Computed values

Formula & Symmetry & Theory & Remark & top zone-centre optical mode [cm-1] \\
\hline
Hf3TiRh4As4 & P-43m, #215 & HSE & without LO-TO splitting & 262 \\